Calculated properties

With Boltzmann equation in PET-MAD, on a structure that the potential relaxed and DFT didn't, we obtain for KLaSn in #216 (temperature: 300, grain: 50) a relative coherence contribution to the lattice thermal conductivity at room temperature (BTE, machine-learned potential) of 2 %, a four-phonon scattering rate normalized to the total rate for heat-carrying phonons at room temperature (BTE with MLP force constants) of 16 %, a phonon mean free path at which the normalized cumulative κ$_L$ reaches 0.5 (BTE with an MLFF, T = 300 K) of 26.3 nm and an average lattice thermal conductivity at room temperature for a grain size of 50 nm (BTE, machine-learning potential) of 1.16 W/m-K.